Simulation summary

monoclinic GaAl3Ag4Te8 (Cm) | DFT-PBEsol | cell volume per atom: 30.2 Å³ per atom
rhombohedral Ta2TiCr2C5 (R3m) | rMS-RPBEl (remark: doubtful) | cell volume per atom: 10.1 Å³ per atom
hexagonal SnTa4C2Te (P-6m2) | mBEEF | cell volume per atom: 15.5 Å³ per atom
NbCo3NiAg (R3m) | PET-OMat-S (machine-learned potential) | cell volume per atom: 12.8 Å³ per atom
tetragonal Al4Au3Ba2As (P-4m2) | DFT-r2SCAN | cell volume per atom: 22.7 Å³ per atom
monoclinic C2H5F6N2As (P2_1/c) | rVV10 | cell volume per atom: 10.4 Å³ per atom
Ti3SiB (Cmcm) | DFT-PBEsol (remark: doubtful: it relaxed to a cell whose proportions differ from the given one's by over 8%) | cell volume per atom: 13.8 Å³ per atom
trigonal B4P2AsSb (P3m1) | optPBE-vdW | cell volume per atom: 14.1 Å³ per atom